Calculated properties

| formula | system | functional | remark | result |
|---|---|---|---|---|
| Si at the Σ5 (210)[001] symmetric tilt grain boundary in fcc Cu | most stable site, one solute atom per 0.86 nm² | DFT-r2SCAN | - | shortest Si-Cu distance from the solute 2.24 angstrom; Si solute charge from Bader analysis 0.18 e; volume of the Voronoi polyhedron around the Si solute 11.4 Å3 |
| θ-CuAl2 with Si substituted on Cu sites at the (101)[010] symmetric tilt grain boundary | most stable site, solute coverage of 1 atom per 0.92 nm² | DFT-r2SCAN | a lower structure of the clean boundary exists | shortest Si-Cu distance from the solute 2.40 angstrom; shortest Si-Al distance from the solute 2.53 angstrom; volume of the Voronoi polyhedron around the Si solute 13.9 Å3 |